Calculated properties

| Crystal | Space group | System | Method | Result |
|---|---|---|---|---|
| ordered In₀.₅Al₀.₅As | P3m1, trigonal | (112̄0) biaxial strain, ε = -2% | PET-OMAD-S (machine-learned potential) | lowest optical phonon at the zone centre (negative if imaginary) 45.84 cm⁻¹ |
| YAgAl | P6̄m2, hexagonal | - | PET-OMat-S (machine-learned potential) | lowest optical phonon at the zone centre (negative if imaginary) 79.33 cm⁻¹ |
| ordered AlP₀.₅As₀.₅ | Pmn2₁, orthorhombic | uniaxial [010] strain of -2.4% | DFT (PBEsol) | lowest optical phonon at the zone centre (negative if imaginary) 64.48 cm⁻¹; mean electronic relative permittivity 8.993; long-wavelength refractive index (mean over directions) 2.999 |
| Ti₂Fe₂Rh₂SiAl | P4̄m2, tetragonal | - | PET-OMat-S (machine-learned potential) | lowest optical phonon at the zone centre (negative if imaginary) 152.1 cm⁻¹ |
| FeCuGa₂ | P4/mmm, tetragonal | - | SevenNet-0 (machine-learned potential) | lowest optical phonon at the zone centre (negative if imaginary) 86.73 cm⁻¹ |
| Mn₃Cr₃Ge₂ | R32, rhombohedral | - | MACE-MPA-0 (machine-learned potential) | lowest optical phonon at the zone centre (negative if imaginary) 127.5 cm⁻¹ |
| FeAg₃F₇ | Cmmm, orthorhombic | - | SevenNet-0 (machine-learned potential) | lowest optical phonon at the zone centre (negative if imaginary) -47.69 cm⁻¹ |
| K₂LaRuO₆ | Fm3̄m, cubic | - | MACE-MPA-0 (machine-learned potential) | lowest optical phonon at the zone centre (negative if imaginary) 31.60 cm⁻¹ |
| PdFe₈Pt | Cmmm, orthorhombic | - | PET-OMat-S (machine-learned potential) | lowest optical phonon at the zone centre (negative if imaginary) -31.22 cm⁻¹ |
| TaWRuNi₅ | Amm2, orthorhombic | - | DFT (PBEsol) | lowest optical phonon at the zone centre (negative if imaginary) 92.89 cm⁻¹ |
| γ-zirconium monohydride | - | +1.6% biaxial strain in (001), no Poisson relaxation | PET-MAD-S 1.6 (machine-learned potential) | lowest optical phonon at the zone centre (negative if imaginary) 145.7 cm⁻¹ |
| Sr₄AuCu₃ | Pmm2, orthorhombic | - | PET-OMat-S (machine-learned potential) | lowest optical phonon at the zone centre (negative if imaginary) 41.98 cm⁻¹ |